AM05 gives Ti₂MnRh₂CuGa₂ (space group P4̄m2, No. 115) an average volume per atom of 13.3 Å3/atom. HSE06 hybrid DFT predicts that the Co-Ni-Al compound CoNi₂Al (space group P4/mmm, No. 123) (lattice fixed to that of CoNi₂Ga) has a magnetization M of 0.58 μB/atom.